{"formula": "barium thioaluminate", "sg": "Cccm", "xc": "PET-MAD-S 1.6 (machine-learned potential)", "shear modulus (VRH average) [GPa]": 21.04, "VRH Young's modulus [GPa]": 52.77, "Poisson's ratio (Hill)": 0.254, "polycrystalline longitudinal sound velocity [km/s]": 4.667, "shear sound speed (polycrystalline) [km/s]": 2.679, "Debye temperature Θ_D from the average sound velocity [K]": 299.6}
{"formula": "Ti4Ni3PtGe4", "sg": "P-43m", "xc": "HSE06", "shear modulus (VRH average) [GPa]": 86.51, "VRH Young's modulus [GPa]": 221.1, "ΔE_mix vs. F-43m TiPtGe and F-43m TiNiGe [meV atom⁻¹]": 19.96, "Poisson's ratio (Hill)": 0.278, "polycrystalline longitudinal sound velocity [km/s]": 6.053, "shear sound speed (polycrystalline) [km/s]": 3.358}
{"formula": "Tl2SeBr6", "sg": "I4/m", "xc": "PBEsol", "shear modulus (VRH average) [GPa]": 4.98, "VRH Young's modulus [GPa]": 13.72, "C11 [GPa]": 32.35, "C12 [GPa]": 8.63, "C13 [GPa]": 15.06}
{"formula": "SrFeN2", "sg": "Cmce", "xc": "PET-OMat-S (machine-learned potential)", "shear modulus (VRH average) [GPa]": 31.93, "VRH Young's modulus [GPa]": 85.29, "Poisson's ratio (Hill)": 0.336, "polycrystalline longitudinal sound velocity [km/s]": 5.084, "shear sound speed (polycrystalline) [km/s]": 2.528, "Debye temperature Θ_D from the average sound velocity [K]": 348.4}
{"formula": "Ni2AuSn2", "sg": "P3m1", "xc": "SevenNet-0 (machine-learned potential)", "shear modulus (VRH average) [GPa]": 18.10, "VRH Young's modulus [GPa]": 51.69, "C11 [GPa]": 141.7, "C12 [GPa]": 116.6, "C13 [GPa]": 94.16, "C33 [GPa]": 182.4}
{"formula": "CoPtCu4Al", "sg": "Pm", "xc": "MACE-MPA-0 (machine-learned potential)", "shear modulus (VRH average) [GPa]": 58.73, "VRH Young's modulus [GPa]": 155.3, "maximum phonon frequency at Γ (simulation cell) [cm^-1]": 401.8, "ΔE_mix vs. R3m Pt2Cu4Al and R3m Co2Cu4Al [meV atom⁻¹]": -2.373, "Poisson's ratio (Hill)": 0.322, "polycrystalline longitudinal sound velocity [km/s]": 4.765}
{"formula": "RuPdGa2", "sg": "Fm-3m", "xc": "PET-OMat-S (machine-learned potential)", "shear modulus (VRH average) [GPa]": 47.06, "VRH Young's modulus [GPa]": 128.7, "C11 [GPa]": 197.5, "C12 [GPa]": 144.7, "C44 [GPa]": 69.21, "Poisson's ratio (Hill)": 0.368}
{"formula": "Mg2Rh", "sg": "Cmcm", "xc": "PET-OMAD-S (machine-learned potential)", "shear modulus (VRH average) [GPa]": 40.21, "VRH Young's modulus [GPa]": 104.3, "Poisson's ratio (Hill)": 0.297, "polycrystalline longitudinal sound velocity [km/s]": 5.189, "shear sound speed (polycrystalline) [km/s]": 2.787, "Debye temperature Θ_D from the average sound velocity [K]": 366.1}
{"formula": "Mg3Pd2Ag3", "sg": "P-62m", "xc": "PET-OMat-S (machine-learned potential)", "shear modulus (VRH average) [GPa]": 28.85, "VRH Young's modulus [GPa]": 76.85, "C11 [GPa]": 126.5, "C12 [GPa]": 66.73, "C13 [GPa]": 55.22, "C33 [GPa]": 92.24}
{"formula": "BaAgGa3", "sg": "I4mm", "xc": "PET-OMat-S (machine-learned potential)", "shear modulus (VRH average) [GPa]": 22.57, "VRH Young's modulus [GPa]": 57.72, "C11 [GPa]": 73.52, "C12 [GPa]": 21.39, "C13 [GPa]": 31.90, "C33 [GPa]": 75.27}
{"formula": "CsAgTeCl6", "sg": "P312", "xc": "SevenNet-l3i5 (machine-learned potential)", "shear modulus (VRH average) [GPa]": 2.30, "VRH Young's modulus [GPa]": 6.35, "C11 [GPa]": 16.79, "C12 [GPa]": 10.89, "C13 [GPa]": 5.74, "C33 [GPa]": 8.22}
{"formula": "BaScZn2", "sg": "P4/mmm", "xc": "PET-OMAD-S (machine-learned potential)", "shear modulus (VRH average) [GPa]": 21.81, "VRH Young's modulus [GPa]": 55.94, "C11 [GPa]": 55.40, "C12 [GPa]": 35.50, "C13 [GPa]": 30.95, "C33 [GPa]": 84.11}
{"formula": "Ag5Cu4", "sg": "R3", "xc": "EAM (force field)", "shear modulus (VRH average) [GPa]": 33.66, "VRH Young's modulus [GPa]": 92.03, "C11 [GPa]": 172.2, "C12 [GPa]": 90.92, "C13 [GPa]": 81.00, "C33 [GPa]": 188.4}
{"formula": "ZrTi6N7", "sg": "I4/mmm", "xc": "PET-OMat-S (machine-learned potential)", "shear modulus (VRH average) [GPa]": 148.4, "VRH Young's modulus [GPa]": 374.9, "C11 [GPa]": 458.0, "C12 [GPa]": 200.8, "C13 [GPa]": 137.7, "C33 [GPa]": 508.8}
{"formula": "WAu4", "sg": "I4/m", "xc": "EAM (force field)", "shear modulus (VRH average) [GPa]": 28.40, "VRH Young's modulus [GPa]": 80.44, "C11 [GPa]": 190.9, "C12 [GPa]": 142.9, "C13 [GPa]": 148.9, "C33 [GPa]": 178.9}
{"formula": "Sn2Ge4TeS5", "sg": "Pm", "xc": "MACE-MPA-0 (machine-learned potential)", "remark": "doubtful: it relaxed to a cell whose proportions differ from the given one's by over 8%", "shear modulus (VRH average) [GPa]": 9.22, "VRH Young's modulus [GPa]": 23.07, "maximum phonon frequency at Γ (simulation cell) [cm^-1]": 267.2, "ΔE_mix vs. P21/m SnGe2Te3 and P21/m SnGe2S3 [meV atom⁻¹]": 25.32, "Poisson's ratio (Hill)": 0.252, "polycrystalline longitudinal sound velocity [km/s]": 2.521}
{"formula": "V2MnRu3", "sg": "P4/mmm", "xc": "MACE-MPA-0 (machine-learned potential)", "remark": "not the ground state", "shear modulus (VRH average) [GPa]": 79.85, "VRH Young's modulus [GPa]": 212.9, "C11 [GPa]": 303.5, "C12 [GPa]": 184.9, "C13 [GPa]": 173.5, "C33 [GPa]": 257.3}
{"formula": "Y2Ir2O7", "sg": "Fd-3m", "xc": "SevenNet-l3i5 (machine-learned potential)", "shear modulus (VRH average) [GPa]": 74.59, "VRH Young's modulus [GPa]": 198.0, "C11 [GPa]": 289.6, "C12 [GPa]": 142.1, "C44 [GPa]": 75.15, "Poisson's ratio (Hill)": 0.328}
{"formula": "IrSbP", "sg": "P21/c", "xc": "PET-OMat-S (machine-learned potential)", "shear modulus (VRH average) [GPa]": 87.35, "VRH Young's modulus [GPa]": 218.9, "Poisson's ratio (Hill)": 0.253, "polycrystalline longitudinal sound velocity [km/s]": 5.123, "shear sound speed (polycrystalline) [km/s]": 2.946, "Debye temperature Θ_D from the average sound velocity [K]": 365.2}
{"formula": "TiCu2Ag2Al", "sg": "Amm2", "xc": "PET-MAD-S 1.6 (machine-learned potential)", "shear modulus (VRH average) [GPa]": 39.43, "VRH Young's modulus [GPa]": 106.8, "maximum phonon frequency at Γ (simulation cell) [cm^-1]": 285.0, "ΔE_mix vs. Cmmm TiCu4Al and Cmmm TiAg4Al [meV atom⁻¹]": 32.34, "Poisson's ratio (Hill)": 0.355, "polycrystalline longitudinal sound velocity [km/s]": 4.709}
{"formula": "Fe5Ge3", "sg": "Im-3m", "xc": "MACE-MPA-0 (machine-learned potential)", "shear modulus (VRH average) [GPa]": 65.03, "VRH Young's modulus [GPa]": 170.1, "C11 [GPa]": 196.4, "C12 [GPa]": 123.3, "C44 [GPa]": 95.64, "maximum phonon frequency at Γ (simulation cell) [cm^-1]": 262.4}
{"formula": "Cs2InCl5", "sg": "I4mm", "xc": "PBEsol", "shear modulus (VRH average) [GPa]": 4.39, "VRH Young's modulus [GPa]": 11.56, "C11 [GPa]": 15.11, "C12 [GPa]": 7.24, "C13 [GPa]": 8.76, "C33 [GPa]": 15.45}
{"formula": "Y2VAsO8", "sg": "I-4m2", "xc": "r2SCAN", "shear modulus (VRH average) [GPa]": 56.38, "VRH Young's modulus [GPa]": 149.2, "C11 [GPa]": 252.5, "C12 [GPa]": 46.08, "C13 [GPa]": 92.07, "C33 [GPa]": 325.4}
{"formula": "Ru2IrCo2", "sg": "R3m", "xc": "PET-OMat-S (machine-learned potential)", "shear modulus (VRH average) [GPa]": 149.6, "VRH Young's modulus [GPa]": 369.4, "C11 [GPa]": 472.9, "C12 [GPa]": 140.3, "C13 [GPa]": 99.75, "C33 [GPa]": 464.9}